Simulation summary

With r²SCAN, we obtain for the lanthanum gallium yttrium oxide La₂GaYO₆ (R-3) a calculated band gap of 4.90 eV.